First-principles data

crystal  case  functional  Bader charge of Mo (ground state) [e]  Bader charge of Mo (with the core hole, counting its charge) [e]  range of the initial-state Mo 3d5/2 shifts over the like atoms (highest less lowest) [eV]
pristine Mo(110)  surface Mo atom (bonded to 10 Mo, and to F of the adsorbate; 0.1 Å above the adsorbate-free surface's top heavy atom; one of 3 alike) beside intact adsorbed HfF4, θ = 0.89 nm⁻²  r2SCAN on r2SCAN+rVV10 geometries  0.24  -0.19  0.18